* polar orthorhombic (Pca21) Hf0.5Zr0.5O2 with Ti on 6.25% of the cation sites, (001) film at -2% biaxial strain, one quasi-random Hf15Zr15Ti2O64 cell, single domain, axis 1 the long one and 3 along the polarization as counted from fluorite: GGA-PBEsol (remark: not checked against measurements) piezoelectric stress coefficient e33 -0.78 C/m², piezoelectric stress coefficient e31 -1.06 C/m², piezoelectric stress coefficient e32 -1.76 C/m², piezoelectric stress coefficient e15 -0.10 C/m², piezoelectric stress coefficient e24 0.93 C/m²
* Hf0.5Zr0.5O2 (polar orthorhombic Pca2₁) doped with Al on 6.25% of the cation sublattice and charge-balanced by vacancies on 1.56% of O sites, at zero stress, single quasirandom Hf15Zr15Al2O63 supercell without domain walls, tensor axes: 1 long axis, 3 along P (P = 0 in fluorite): HSE (remark: not checked against measurements) piezoelectric stress coefficient e33 -1.12 C/m², piezoelectric stress coefficient e31 -1.80 C/m², piezoelectric stress coefficient e32 -1.48 C/m², piezoelectric stress coefficient e15 -0.29 C/m², piezoelectric stress coefficient e24 0.85 C/m²
* polar orthorhombic (Pca21) HfO2 with Sc on 6.25% of the cation sites and Ta on 6.25% of the cation sites, stress-free, one quasi-random Hf28Sc2Ta2O64 cell, single domain, axis 1 the long one and 3 along the polarization as counted from fluorite: r²SCAN+rVV10 (remark: not checked against measurements) piezoelectric stress coefficient e33 -1.38 C/m², piezoelectric stress coefficient e31 -1.69 C/m², piezoelectric stress coefficient e32 -1.47 C/m², piezoelectric stress coefficient e15 -0.26 C/m², piezoelectric stress coefficient e24 0.64 C/m²
* w-AlN:B with B at 8.33% of cation sites, (0001) film, 0% biaxial strain, one Al44B4N48 SQS, single-domain: r²SCAN (remark: not checked against measurements) piezoelectric stress coefficient e33 1.34 C/m², piezoelectric stress coefficient e31 -0.51 C/m², piezoelectric stress coefficient e15 -0.22 C/m², piezoelectric stress constant e31,f of a clamped thin film -0.89 C/m²
* w-GaN:La with La at 33.3% of cation sites, (0001) film, +3% biaxial strain, one Ga32La16N48 SQS, single-domain: r²SCAN+rVV10 (remark: not checked against measurements) piezoelectric stress coefficient e33 1.18 C/m², piezoelectric stress coefficient e31 -0.71 C/m², piezoelectric stress coefficient e15 -0.53 C/m², piezoelectric stress constant e31,f of a clamped thin film -1.25 C/m²
* wurtzite AlN with 25% Be and 25% Sn on the cation sublattice, unstressed single-domain crystal, disorder represented by a single Al24Be12Sn12N48 quasirandom cell: GGA-PBEsol (remark: not checked against measurements) piezoelectric stress coefficient e33 1.63 C/m², piezoelectric stress coefficient e31 -0.62 C/m², piezoelectric stress coefficient e15 -0.29 C/m², piezoelectric stress constant e31,f of a clamped thin film -1.17 C/m²
* HfO2 (polar orthorhombic Pca2₁) doped with Sc on 6.25% of the cation sublattice and charge-balanced by vacancies on 1.56% of O sites, (001) layer strained biaxially by +2%, random alloy modelled by a single Hf30Sc2O63 SQS, no domain walls, long axis as 1 and polarization direction as 3, fluorite taken as the nonpolar reference: r²SCAN+rVV10 (remark: not checked against measurements) piezoelectric stress coefficient e33 -1.88 C/m², piezoelectric stress coefficient e31 -2.64 C/m², piezoelectric stress coefficient e32 -1.65 C/m², piezoelectric stress coefficient e15 -0.51 C/m², piezoelectric stress coefficient e24 0.42 C/m²
* wurtzite-structure ZnO with 12.5% cation-site occupancy by aluminum and 6.25% charge-compensating metal-site vacancies, unstressed single-domain crystal, disorder represented by a single Zn39Al6O48 quasirandom cell: GGA-PBEsol (remark: not checked against measurements) piezoelectric stress coefficient e33 1.26 C/m², piezoelectric stress coefficient e31 -0.63 C/m², piezoelectric stress coefficient e15 -0.45 C/m², piezoelectric stress constant e31,f of a clamped thin film -1.24 C/m²
* wurtzite AlN with 4.17% B and 4.17% Gd on the cation sublattice, unstressed single-domain crystal, disorder represented by a single Al44B2Gd2N48 quasirandom cell: HSE (remark: not checked against measurements) piezoelectric stress coefficient e33 1.53 C/m², piezoelectric stress coefficient e31 -0.58 C/m², piezoelectric stress coefficient e15 -0.33 C/m², piezoelectric stress constant e31,f of a clamped thin film -1.06 C/m²
* wurtzite Al0.75Sc0.25N with Mg on 4.17% of the cation sites and Hf on 4.17% of the cation sites, stress-free, one quasi-random Al32Sc12Hf2Mg2N48 cell, single domain: GGA-PBEsol (remark: not checked against measurements) piezoelectric stress coefficient e33 2.55 C/m², piezoelectric stress coefficient e31 -0.75 C/m², piezoelectric stress coefficient e15 -0.28 C/m², piezoelectric stress constant e31,f of a clamped thin film -2.40 C/m²
* wurtzite-structure Zn0.67Mg0.33O with 8.33% cation-site occupancy by yttrium and 4.17% charge-compensating metal-site vacancies, unstressed single-domain crystal, disorder represented by a single Zn26Mg16Y4O48 quasirandom cell: GGA-PBEsol (remark: not checked against measurements) piezoelectric stress coefficient e33 1.52 C/m², piezoelectric stress coefficient e31 -0.76 C/m², piezoelectric stress coefficient e15 -0.55 C/m², piezoelectric stress constant e31,f of a clamped thin film -1.68 C/m²
* wurtzite AlN with 25% Zn and 25% Ge on the cation sublattice, unstressed single-domain crystal, disorder represented by a single Al24Zn12Ge12N48 quasirandom cell: r²SCAN (remark: not checked against measurements) piezoelectric stress coefficient e33 0.90 C/m², piezoelectric stress coefficient e31 -0.43 C/m², piezoelectric stress coefficient e15 -0.29 C/m², piezoelectric stress constant e31,f of a clamped thin film -0.66 C/m²
* wurtzite AlN with 16.7% Ca and 16.7% Zr on the cation sublattice, (0001) film, +2% biaxial strain, one Al32Ca8Zr8N48 SQS, single-domain: GGA-PBEsol (remark: not checked against measurements) piezoelectric stress coefficient e33 2.46 C/m², piezoelectric stress coefficient e31 -0.58 C/m², piezoelectric stress coefficient e15 -0.20 C/m², piezoelectric stress constant e31,f of a clamped thin film -2.20 C/m²
* P6_3mc GaN, ε_biax = -2%, (0001) film, single ferroelectric domain: r²SCAN (remark: not checked against measurements) piezoelectric stress coefficient e33 0.52 C/m², piezoelectric stress coefficient e31 -0.61 C/m², piezoelectric stress coefficient e15 -0.39 C/m², piezoelectric stress constant e31,f of a clamped thin film -0.73 C/m²
* wurtzite AlN with 4.17% Li and 8.33% Hf on the cation sublattice, unstressed single-domain crystal, disorder represented by a single Al42Hf4Li2N48 quasirandom cell: GGA-PBEsol (remark: not checked against measurements) piezoelectric stress coefficient e33 1.91 C/m², piezoelectric stress coefficient e31 -0.67 C/m², piezoelectric stress coefficient e15 -0.33 C/m², piezoelectric stress constant e31,f of a clamped thin film -1.44 C/m²
* wurtzite Al0.75Sc0.25N with substitutional Mg (4.17% of cations) and substitutional O (4.17% of anions), unstressed single-domain crystal, disorder represented by a single Al34Sc12Mg2N46O2 quasirandom cell: r²SCAN+rVV10 (remark: not checked against measurements) piezoelectric stress coefficient e33 2.34 C/m², piezoelectric stress coefficient e31 -0.76 C/m², piezoelectric stress coefficient e15 -0.29 C/m², piezoelectric stress constant e31,f of a clamped thin film -2.04 C/m²